According to HSE06, an N dangling bond (backed by two Si) with added Cl near the interface of nitrided SiO2 on Si(001) (2.0 Å into the amorphous SiO2 from interface 2) (remark: one site in one model; shallow levels aren't counted; a lower structure may be missing) has a stable charge q for EV ≤ EF ≤ EC of Si of 0.00 e. At the HISS level, an O vacancy near the interface of HfO2/SiO2 on Si(001) (model 2) (0.8 Å into the amorphous SiO2 from interface 1, the upper (001) face of Si against SiO2) (remark: one site in one model; shallow levels aren't counted) shows a stable charge q for EV ≤ EF ≤ EC of Si of 0.00 e.